First-principles data

Formula & Space group & Functional & Result \\
\hline
K2LiSb & R3m, #160 & GGA-PBEsol & elastic constant C33 10.95 GPa; elastic constant C44 8.84 GPa; Poisson's ratio (Hill average) 0.213 \\
TaHfW4Mo2 & P-4m2, #115 & GGA-PBEsol & elastic constant C33 437.4 GPa; elastic constant C44 99.93 GPa; Poisson's ratio (Hill average) 0.317; longitudinal speed of sound in a polycrystal 5.006 km/s; transverse speed of sound in a polycrystal 2.594 km/s; elastic Debye temperature 341.6 K \\